First-principles data

Compound; Theory; Remark; Ea along the proposed path (from separately adsorbed reactants) [eV]
surface reaction MoBr₂* + H* → MoBr* + HBr* on the Si-terminated Mo₅Si₃(110) surface; r²SCAN+rVV10//rev-vdW-DF2; "the same calculation in rev-vdW-DF2 missed its lab check; no saddle, and the path may rise further; the top lies below the separated reactants or products"; 2.64
reaction Ti(N(CH3)2)2Cl2* + SiI3* → Ti(N(CH3)2)2Cl* + SiClI3* on Si/Ti-terminated C54-TiSi2(131) (axes a < b < c); rev-vdW-DF2; "this method missed its lab check; close to its periodic image, so may depend on the cell's size; the barrier may be far too high, as the top wasn't joined to the reactant; no saddle, as the path falls straight to the products; a reactant or product has no intact minimum"; 1.42